Formula & Space group & System & Theory & Result \\
\hline
MgZn$_4$Se$_3$Te$_2$ & #8 & biaxial ε$_∥$ = +2%, (001) plane & HSE12s & calculated E$_g$^dir 2.298 eV \\
Co$_2$Si (dicobalt silicide) & #225 & biaxial ε$_∥$ = -2%, (001) plane & DFT-PBEsol & density of states within about 0.2 eV of the Fermi energy 1.399 states/eV per atom; ⟨v$_F$⟩ 3.062 10⁵ m/s; spin polarization near the Fermi level -34.55 %; largest local spin magnetic moment μ$_{spin}$ 0.252 μ_B; strain energy 9.005 meV/atom; half-trace of the in-plane stress tensor (compression negative) -6.246 GPa \\